First-principles data

C_O-H complex near the a-HfO2/a-In2O3 interface, a-In2O3 side of interface 1, d = 6.4 Å | hybrid DFT (HSE06) (remark: one site in one model; includes a wider rearrangement of the stack; an unsure charge correction; its depth differs with its charge; not checked against measurements) | energy required to remove the H atom to a free atom, with the Fermi level at the VBM of amorphous In2O3 5.59 eV | energy gain on capture of a free H atom (positive if bound), Fermi level at the centre of the a-In2O3 gap 4.57 eV | energy required to remove the H atom to a free atom, with the Fermi level at the CBM of amorphous In2O3 3.56 eV
C_O-H complex near the a-Al2O3/a-InGaZnO4 interface, a-InGaZnO4 side of interface 2, d = 0.1 Å | hybrid DFT (HSE06) (remark: one site in one model; includes a wider rearrangement of the stack; an unsure charge correction; its depth differs with its charge; the passivant doesn't stay bonded at the defect; not checked against measurements) | energy required to remove the H atom to a free atom, with the Fermi level at the VBM of amorphous InGaZnO4 5.19 eV | energy gain on capture of a free H atom (positive if bound), Fermi level at the centre of the a-InGaZnO4 gap 3.88 eV
an N vacancy with added H near the interface of Si3N4 on the polar faces of GaN, 6.0 Å into the GaN from interface 2, the N face, (000-1), of GaN against Si3N4 | hybrid DFT (HSE06) (remark: one site in one model; the passivant doesn't stay bonded at the defect; not checked against measurements) | binding energy with respect to atomic H (positive = exothermic binding), q = +2 → +2 3.30 eV | binding energy relative to an isolated H atom (positive if bound) with the Fermi level at the valence band maximum of GaN 2.96 eV | energy cost of removing the bound H as a free atom with EF at mid-gap of GaN 2.00 eV
H-treated OSi2≡Si dangling bond near the interface of the Hf0.5Zr0.5O2/SiO2 bilayer on Si(001), 0.6 Å into the silicon from its upper (001) interface with SiO2 (interface 1) | hybrid DFT (HSE06) (remark: one site in one model; a lower structure may be missing; this method missed its lab check) | binding energy with respect to atomic H (positive = exothermic binding), q = 0 → 0 3.52 eV | E_bind (isolated H atom reference, EF = E_VBM(Si), > 0 if bound) 3.11 eV | dissociation energy to release a free H atom with the Fermi level at midgap of Si (positive if bound) 3.52 eV | binding energy Eb with respect to a free H atom (EF at the Si CBM, Eb > 0 if bound) 3.52 eV
an O vacancy with added H near the interface of orthorhombic Hf0.5Zr0.5O2(100) on amorphous SiO2, 0.3 Å into the orthorhombic Hf0.5Zr0.5O2 from interface 2 | DFT (r2SCAN) (remark: one site in one model; the passivant doesn't stay bonded at the defect; includes a wider rearrangement of the stack; its depth differs with its charge; not checked against measurements) | binding energy (positive if bound) relative to a free H atom (Fermi level at the CBM of orthorhombic Hf0.5Zr0.5O2) 1.68 eV
Sn on Ga's site with added H near the interface of amorphous Al2O3 on β-Ga2O3(-201), at a depth of 0.5 Å inside the β-Ga2O3, measured from interface 1 | hybrid DFT (HSE06) (remark: one site in one model; includes a wider rearrangement of the stack; not checked against measurements) | binding energy with respect to atomic H (positive = exothermic binding), q = 0 → 0 3.37 eV | binding energy (positive if bound) relative to a free H atom (Fermi level at the CBM of β-Ga2O3) 2.98 eV
C on O's site with added H near the interface of amorphous SiO2 on amorphous InGaZnO4 (model 2), 6.6 Å into the amorphous InGaZnO4 from interface 1 | HISS (remark: one site in one model; not checked against measurements) | binding energy with respect to atomic H (positive = exothermic binding), q = -1 → -1 3.79 eV | energy required to remove the H atom to a free atom, with the Fermi level at the CBM of amorphous InGaZnO4 2.96 eV
an N vacancy with added H near the interface of SiO2 on the polar faces of GaN, 1.3 Å into the GaN from interface 1, the Ga face, (0001), of GaN against SiO2 | HISS (remark: one site in one model; the defect moves or rebonds away from this site; includes a wider rearrangement of the stack; its depth differs with its charge; not checked against measurements) | binding energy with respect to atomic H (positive = exothermic binding), q = +1 → +1 1.95 eV | binding energy with respect to atomic H (positive = exothermic binding), q = 0 → 0 3.39 eV | binding energy relative to an isolated H atom with the Fermi level at the conduction band minimum of GaN (positive = bound) 2.89 eV
O dangling bond (backed by one Al) with added H near the interface of amorphous Al2O3 on monolayer WSe2, a-Al2O3 side of interface 2, d = 1.0 Å | r2SCAN+rVV10 (remark: one site in one model; a lower structure may be missing; not checked against measurements) | binding energy with respect to atomic H (positive = exothermic binding), q = 0 → 0 5.17 eV
V_Ga decorated with H near the a-HfO2/a-InGaZnO4 interface, a-InGaZnO4 side of interface 1, d = 1.0 Å | DFT (r2SCAN) (remark: one site in one model; includes a wider rearrangement of the stack; an unsure charge correction; a broken-symmetry spin state; its depth differs with its charge; not checked against measurements) | binding energy with respect to atomic H (positive = exothermic binding), q = +1 → +1 5.71 eV
C_O-H complex near the a-HfO2/a-InGa3Zn2O8 interface, a-HfO2 side of interface 1, d = 0.1 Å | HISS (remark: one site in one model; includes a wider rearrangement of the stack; the passivant doesn't stay bonded at the defect; not checked against measurements) | energy required to remove the H atom to a free atom, with the Fermi level at the VBM of amorphous InGa3Zn2O8 5.52 eV | energy gain on capture of a free H atom (positive if bound), Fermi level at the centre of the a-InGa3Zn2O8 gap 3.62 eV
near-interface C dangling bond (three C–Si back bonds) in Al2O3/4H-SiC(0001) after H addition, 1.0 Å into the 4H-SiC from its (000-1) carbon-face interface with Al2O3 (interface 2) | HISS (remark: one site in one model; a lower structure may be missing; a lower state of another sort isn't counted; the same calculation in HSE06 missed its lab check) | binding energy with respect to atomic H (positive = exothermic binding), q = 0 → 0 4.30 eV | energy required to remove the bound H as a free atom when the Fermi level lies at the 4H-SiC valence band maximum (VBM) 4.30 eV | binding energy relative to an isolated H atom with the Fermi level at midgap of 4H-SiC (positive = bound) 4.28 eV | energy cost of removing the bound H as a free atom with EF at the conduction band edge of 4H-SiC 2.45 eV
Si dangling bond (backed by three O) with added H near the interface of SiO2 on Si0.75Ge0.25(001) strained to Si, a-SiO2 side of interface 2, d = 3.6 Å | HISS (remark: one site in one model; a lower structure may be missing; the same calculation in HSE06 missed its lab check) | binding energy with respect to atomic H (positive = exothermic binding), q = 0 → 0 4.30 eV | binding energy relative to an isolated H atom (positive if bound) with the Fermi level at the valence band maximum of Si0.75Ge0.25 4.30 eV | energy cost of removing the bound H as a free atom with EF at mid-gap of Si0.75Ge0.25 4.30 eV | binding energy relative to an isolated H atom with the Fermi level at the conduction band minimum of Si0.75Ge0.25 (positive = bound) 4.30 eV
near-interface V_O–H defect in the m-HfO2(001)/a-SiO2 stack, within monoclinic HfO2, 2.5 Å away from interface no. 1 | HISS (remark: one site in one model; the passivant doesn't stay bonded at the defect; its depth differs with its charge; not checked against measurements) | binding energy with respect to atomic H (positive = exothermic binding), q = +2 → +2 2.22 eV | binding energy (positive if bound) relative to a free H atom (Fermi level at the VBM of monoclinic HfO2) 6.06 eV | binding energy (positive if bound) relative to a free H atom (Fermi level at mid-gap of monoclinic HfO2) 2.80 eV
O-deficient site (V_O) with added H close to the a-HfO2/a-Al2O3 interface, a-Al2O3 side of interface 1, d = 0.1 Å | hybrid DFT (HSE06) (remark: one site in one model; a nearby site is lower; a lower state of another sort isn't counted; not checked against measurements) | binding energy with respect to atomic H (positive = exothermic binding), q = +1 → +1 3.67 eV